CoPd2CuO (P4/mmm) by PBEsol+SOC (remark: doubtful: the cell and its end members may not have kept one structure) => Pd<sub>3</sub>CuO–Co<sub>3</sub>CuO mixing energy (Pm-3m endmembers as reference) -18.70 meV/atom